1. TiGeO3 (I4/m): r2SCAN+U+rVV10 % change in a per 1% change in cell volume 0.51, relative change in cell parameter c (%) for a relative volume change of 1% -0.01
2. BaAg$_2$Ge$_2$ (I4/mmm): r²SCAN % change in a per 1% change in cell volume 0.37, relative change in cell parameter c (%) for a relative volume change of 1% 0.27
3. MgFeSi2O6 (C2/c): r2SCAN+U % change in a per 1% change in cell volume 0.27, Δb/b (%) per 1% ΔV/V 0.47, relative change in cell parameter c (%) for a relative volume change of 1% 0.32
4. cheremnykhite (Pb$_3$Zn$_3$V$_2$TeO$_{14}$): r²SCAN % change in a per 1% change in cell volume 0.42, relative change in cell parameter c (%) for a relative volume change of 1% 0.15
5. Co$_3$Ga$_2$Ge (Cmmm): r²SCAN % change in a per 1% change in cell volume 0.33, Δb/b (%) per 1% ΔV/V 0.34, relative change in cell parameter c (%) for a relative volume change of 1% 0.32
6. YNi$_3$ (R$\bar{3}$m): r²SCAN % change in a per 1% change in cell volume 0.33, relative change in cell parameter c (%) for a relative volume change of 1% 0.34
7. V$_2$WO$_8$ (Cm): r²SCAN % change in a per 1% change in cell volume -0.01, Δb/b (%) per 1% ΔV/V 0.02, relative change in cell parameter c (%) for a relative volume change of 1% 0.99
8. MgHgS$_2$ (R3m): r²SCAN % change in a per 1% change in cell volume 0.33, relative change in cell parameter c (%) for a relative volume change of 1% 0.35
9. berndtite (tin disulfide) (P$\bar{3}$m1): r2SCAN+rVV10 % change in a per 1% change in cell volume 0.09, relative change in cell parameter c (%) for a relative volume change of 1% 0.82
10. scandium monotelluride (P6$_3$/mmc): r²SCAN % change in a per 1% change in cell volume 0.37, relative change in cell parameter c (%) for a relative volume change of 1% 0.26
11. YAB (YAl3(BO3)4) (R32): r²SCAN % change in a per 1% change in cell volume 0.23, relative change in cell parameter c (%) for a relative volume change of 1% 0.55
12. ScNiGe (Pnma): r²SCAN % change in a per 1% change in cell volume 0.43, Δb/b (%) per 1% ΔV/V 0.29, relative change in cell parameter c (%) for a relative volume change of 1% 0.28
13. InTeI (P2$_1$/c): r2SCAN+rVV10 % change in a per 1% change in cell volume 0.75, Δb/b (%) per 1% ΔV/V 0.16, relative change in cell parameter c (%) for a relative volume change of 1% 0.07
14. EuZn$_2$Ge$_2$ (P4/nmm): r²SCAN % change in a per 1% change in cell volume 0.35, relative change in cell parameter c (%) for a relative volume change of 1% 0.30
15. gunningite (ZnSO$_4$·H$_2$O): r²SCAN % change in a per 1% change in cell volume 0.13, Δb/b (%) per 1% ΔV/V 0.38, relative change in cell parameter c (%) for a relative volume change of 1% 0.30
16. SrZnBi2 (I4/mmm): r2SCAN+rVV10 % change in a per 1% change in cell volume 0.19, relative change in cell parameter c (%) for a relative volume change of 1% 0.62
17. hcp iron: r²SCAN % change in a per 1% change in cell volume 0.34, relative change in cell parameter c (%) for a relative volume change of 1% 0.33
18. 2H-TaS2 (P63/mmc): r2SCAN+rVV10 % change in a per 1% change in cell volume 0.12, relative change in cell parameter c (%) for a relative volume change of 1% 0.76
19. chalcopyrite zinc silicon arsenide: r²SCAN % change in a per 1% change in cell volume 0.34, relative change in cell parameter c (%) for a relative volume change of 1% 0.32
20. Mo$_2$Se$_3$S (P$\bar{6}$m2): r2SCAN+rVV10 % change in a per 1% change in cell volume 0.13, relative change in cell parameter c (%) for a relative volume change of 1% 0.75
21. LaCu$_2$O$_4$ (I4$_1$/a): r²SCAN % change in a per 1% change in cell volume 0.43, relative change in cell parameter c (%) for a relative volume change of 1% 0.14
22. hexagonal YGaO3 (P63cm): r²SCAN % change in a per 1% change in cell volume 0.43, relative change in cell parameter c (%) for a relative volume change of 1% 0.14
23. TiW$_7$ (P4/mmm): r²SCAN % change in a per 1% change in cell volume 0.33, relative change in cell parameter c (%) for a relative volume change of 1% 0.34
24. shandite Co$_3$Sn$_2$S$_2$: r²SCAN % change in a per 1% change in cell volume 0.35, relative change in cell parameter c (%) for a relative volume change of 1% 0.29
25. VCr2C (Cmcm): r²SCAN % change in a per 1% change in cell volume 0.32, Δb/b (%) per 1% ΔV/V 0.38, relative change in cell parameter c (%) for a relative volume change of 1% 0.30
26. Bi$_2$Nb$_3$S$_6$ (P6$_3$/mcm): r²SCAN % change in a per 1% change in cell volume 0.32, relative change in cell parameter c (%) for a relative volume change of 1% 0.36
27. AgBiMo$_2$O$_8$ (I$\bar{4}$): r²SCAN % change in a per 1% change in cell volume 0.28, relative change in cell parameter c (%) for a relative volume change of 1% 0.44
28. BaTaS$_3$ (P6$_3$/mmc): r²SCAN % change in a per 1% change in cell volume 0.39, relative change in cell parameter c (%) for a relative volume change of 1% 0.21
29. Cd$_3$ZnTe$_4$ (I$\bar{4}$2m): r2SCAN+rVV10 % change in a per 1% change in cell volume 0.33, relative change in cell parameter c (%) for a relative volume change of 1% 0.33
30. weberite-type La3TaO7 (Cmcm): r²SCAN % change in a per 1% change in cell volume 0.15, Δb/b (%) per 1% ΔV/V 0.54, relative change in cell parameter c (%) for a relative volume change of 1% 0.31
31. Cu2FeSiS4 (Pmn21): r²SCAN % change in a per 1% change in cell volume 0.34, Δb/b (%) per 1% ΔV/V 0.38, relative change in cell parameter c (%) for a relative volume change of 1% 0.29
32. TaNiP (Pnma): r²SCAN % change in a per 1% change in cell volume 0.34, Δb/b (%) per 1% ΔV/V 0.28, relative change in cell parameter c (%) for a relative volume change of 1% 0.38